Computed values

formula & symmetry & method & result \\
\hline
CaPtTeO6 & P312, #149 & DFT (r2SCAN) & C11 259 GPa; C12 125 GPa; C13 67.4 GPa; C33 115 GPa; C44 49.9 GPa; C15 -8.3 GPa \\
ordered GaSb0.5P0.5 & P-4m2, #115 & r2SCAN+rVV10 and r2SCAN & C11 136 GPa; C12 22.9 GPa; C13 48.6 GPa; C33 113 GPa; C44 53.2 GPa; C66 30.8 GPa \\
Sr4Ru2O9 & P321 & r2SCAN and HSE06 & C11 170 GPa; C12 69.4 GPa; C13 63.6 GPa; C33 131 GPa; C44 50.2 GPa; C14 0.0 GPa \\
YNbPt2Sn2 & Pmn21, #31 & DFT (r2SCAN) & C44 63.6 GPa; C55 67.7 GPa; C66 54.8 GPa \\
BaZn2Ti2O7 & Imm2, #44 & DFT (r2SCAN) & C44 56.1 GPa; C55 55.7 GPa; C66 88.3 GPa \\
GaAlCrF6 & C2, #5 & r2SCAN+U and HSE06 & C44 11.0 GPa; C55 9.7 GPa; C66 13.9 GPa; C15 0.8 GPa; C25 -5.9 GPa; C35 -3.2 GPa \\
AgAlSiSe4 & I-4 & r2SCAN+rVV10 and r2SCAN & C11 58.8 GPa; C12 20.4 GPa; C13 36.6 GPa; C33 53.7 GPa; C44 24.8 GPa; C66 18.5 GPa \\
AgCu2PS4 & Pmn21, #31 & DFT (r2SCAN) & C11 113 GPa; C12 61.8 GPa; C13 55.7 GPa; C22 111 GPa; C23 48.6 GPa; C33 145 GPa \\
Fe5Si3O12 & Cc, #9 & r2SCAN+U and HSE06 & C46 -0.4 GPa \\
Cu3VTeS3 & R3m, #160 & DFT (r2SCAN) & C11 76.5 GPa; C12 24.2 GPa; C13 31.7 GPa; C33 76.5 GPa; C44 32.6 GPa; C14 3.6 GPa \\
Li2In2GeS6 & Cc, #9 & DFT (r2SCAN) & C11 58.3 GPa; C12 21.5 GPa; C13 16.3 GPa; C22 42.2 GPa; C23 14.8 GPa; C33 63.3 GPa \\
CsVO2(SeO3) & P21, #4 & DFT (r2SCAN) & C44 17.8 GPa; C55 13.1 GPa; C66 11.6 GPa; C15 3.7 GPa; C25 -2.1 GPa; C35 1.4 GPa \\
AgMnV2O7 & C2 & r2SCAN+U and HSE06 & C44 42.9 GPa; C55 50.4 GPa; C66 16.8 GPa; C15 8.5 GPa; C25 23.7 GPa; C35 28.7 GPa \\
NbFeSb & F-43m & DFT (r2SCAN) & C11 342 GPa; C12 97.8 GPa; C44 71.8 GPa \\
POF & P21, #4 & r2SCAN+rVV10 and r2SCAN & C44 23.2 GPa; C55 6.1 GPa; C66 7.4 GPa; C15 -3.2 GPa; C25 2.0 GPa; C35 2.5 GPa \\
Cu3VTe3S & R3m, #160 & DFT (r2SCAN) & C11 75.7 GPa; C12 25.9 GPa; C13 20.6 GPa; C33 59.5 GPa; C44 21.3 GPa; C14 0.7 GPa \\
BaGe6N8 & Imm2 & DFT (r2SCAN) & C44 56.6 GPa; C55 101 GPa; C66 64.3 GPa \\
Ba3YFe2O9 & P3m1 & r2SCAN+U and HSE06 & C11 208 GPa; C12 72.8 GPa; C13 72.0 GPa; C33 220 GPa; C44 47.6 GPa; C14 2.6 GPa \\
hexagonal perovskite CsCuCl3 & P6122, #178 & r2SCAN+rVV10 and HSE06 & C11 34.7 GPa; C12 12.3 GPa; C13 8.0 GPa; C33 49.6 GPa; C44 7.4 GPa \\
AgMnInTe3 & Cm, #8 & r2SCAN+rVV10 and PBEsol+U & C46 -3.9 GPa \\
MgV4O8 & Pm & r2SCAN+U and HSE06 & C44 81.5 GPa; C55 53.8 GPa; C66 71.6 GPa; C15 29.3 GPa; C25 27.0 GPa; C35 56.6 GPa \\
Bi5CuS8 & C2, #5 & DFT (r2SCAN) & C44 14.0 GPa; C55 25.1 GPa; C66 36.4 GPa; C15 -7.5 GPa; C25 -3.6 GPa; C35 -4.5 GPa \\
TlV5S8 & Cm, #8 & r2SCAN and PBEsol+U & C11 115 GPa; C12 34.9 GPa; C13 39.5 GPa; C22 145 GPa; C23 41.0 GPa; C33 115 GPa \\
Rb3VO(CO3)(O2)2 & Cm, #8 & DFT (r2SCAN) & C44 16.0 GPa; C55 14.5 GPa; C66 6.7 GPa; C15 1.3 GPa; C25 0.3 GPa; C35 -0.1 GPa \\